First-principles data

DFT (PBEsol) predicts that gallium niobate (space group C2/m, monoclinic) (biaxial ε∥ = +0.75%, (001) plane) has a theoretical band-gap energy of 3.6 eV. hybrid DFT (HSE06) predicts that CdZn2SeTe2 (space group P3m1, trigonal) has a theoretical band-gap energy of 1.0 eV. hybrid DFT (HSE06) gives In3GaP3As (space group Amm2, orthorhombic) ((001) plane strained biaxially by +3%, remaining dimensions unchanged) a theoretical band-gap energy of 0.8 eV. DFT (PBEsol) predicts that SrCa3TeS3 (space group Amm2, orthorhombic) has a theoretical band-gap energy of 1.5 eV. DFT (PBEsol) gives thortveitite (scandium disilicate) (biaxial ε∥ = +1.5%, (100) plane) a theoretical band-gap energy of 4.3 eV. LDA (VWN) gives Ti2CuGe (titanium copper germanide) (space group P4/mmm, tetragonal) (biaxial ε∥ = -1%, (001) plane) a theoretical band-gap energy of 0.0 eV. DFT (r2SCAN) gives HfTiCu (space group I4mm) (+1.5% uniaxial strain along [100]) a theoretical band-gap energy of 0.0 eV. HISS predicts that the Ca-Sc-Ni-Ga compound CaScNi2Ga2 (space group P-3m1, trigonal) has a theoretical band-gap energy of 0.0 eV. PBE0 gives InAl3Sb4 (indium aluminum antimonide) (space group Pmm2, orthorhombic) a theoretical band-gap energy of 2.2 eV. hybrid DFT (HSE06) predicts that Ba2RuRhGe2 (space group P-4m2) (+1% uniaxial strain along [100]) has a theoretical band-gap energy of 0.0 eV. hybrid DFT (HSE06) gives Cs2SrF4 (space group I4/mmm) a theoretical band-gap energy of 7.6 eV. hybrid DFT (HSE06) predicts that Cd4SnTe5 (cadmium tin telluride) (space group Immm, orthorhombic) (with the lattice vectors of Pb4SnTe5) has a theoretical band-gap energy of 0.0 eV.